Computed values

Q: What does HSE give for SnPbSb₂O₄ICl (Cm) (2/2 superlattice)?
A: The density is 6.265 g/cm³, the mean distance to the nearest neighbour is 2.386 Å, the lattice constant a is 13.79 Å, the lattice constant b is 5.612 Å, the lattice constant c is 10.90 Å and the β of the conventional cell is 90.51 °.

Task: estimate the r²SCAN result for SrPtSnSiGe (P4mm) (2 + 2 superlattice).
Answer: volume 21.7 Å³/atom

Task: estimate the HSE result for CsRbCaMgSb₂ (Pmm2) (1/1 superlattice).
Answer: volume 39.0 Å³/atom

Task: estimate the r²SCAN result for SrCaIr2O6 (Amm2) (1 + 1 superlattice).
Answer: volume 11.7 Å³/atom

Task: estimate the GGA-PBEsol result for LuScSe₄ (P4/nmm) (2/2 superlattice).
Answer: density of states within about 0.4 eV of the Fermi level 0.167 states/eV per atom

Q: What does MACE-MPA-0 (machine-learned potential) give for VCoNiSi₃ (R3m)?
A: The formation energy is -0.38 eV/atom.

Q: What does HSEsol give for FrKAgAuTe2 (P3m1) (1 + 1 superlattice)?
A: The volume is 33.5 Å³/atom.

Q: What does MACE-MPA-0 (machine-learned potential) give for MgCoPtIn (P4/mmm) (1/1 superlattice)?
A: The volume is 15.8 Å³/atom.